Calculated properties

* MgBe2H6 (C2/c): r2SCAN shear modulus μ 25 GPa, Young's modulus E 59 GPa
* tetragonal V2Hf4Sc2Sr7As2O17 (No. 139): r2SCAN shear modulus μ 79 GPa, Young's modulus E 197 GPa
* Ta3Os2C3 (I4/mmm): r2SCAN shear modulus μ 203.8 GPa, Young's modulus E 510 GPa
* monoclinic Al2Sr2SiO7 (No. 4): r2SCAN shear modulus μ 57 GPa, Young's modulus E 144 GPa
* rhombohedral KBe2TaO5 (potassium beryllium tantalum oxide) (No. 160): r2SCAN shear modulus μ 86 GPa, Young's modulus E 216 GPa
* tetragonal Ca5Pd3N5 (calcium palladium nitride) (No. 123): r2SCAN shear modulus μ 52 GPa, Young's modulus E 131 GPa
* tetragonal Co4Ni7PdH (cobalt nickel palladium hydride) (No. 123): r2SCAN shear modulus μ 92 GPa, Young's modulus E 242 GPa
* monoclinic Ru2O5 (ruthenium oxide) (No. 15): r2SCAN+U shear modulus μ 97 GPa, Young's modulus E 243 GPa